Computed values

Q: What does HSE give for LiPN2 in I-42d?
A: The theoretical electronic band gap is 5.14 eV.

Task: estimate the r²SCAN result for Ti3W4B8 in Immm.
Answer: formation energy from the elements -0.77 eV/atom